Calculations on titanium impurity atoms dissolved in cubic Cu (Fm-3m, #225) with PBEsol on r2SCAN geometries (remark: the same calculation in r2SCAN missed its lab check on differences between solutes) yield an activation energy for vacancy-mediated diffusion at equilibrium, referenced to the most stable site of 1.94 eV.